First-principles data

| crystal | theory | remark | harmonic phonon specific heat at 500 K [J/g·K] | harmonic phonon specific heat at 600 K [J/g·K] |
|---|---|---|---|---|
| 50.7SnO2-23.9Al2O3-14.9In2O3-10.4Ga2O3 glass (mol%) | r2SCAN+rVV10 | a learned potential made the glass | 0.538 | 0.559 |
| amorphous Si42Al34Mg24 oxide | r2SCAN+rVV10 | a learned potential made the glass | 1.01 | 1.07 |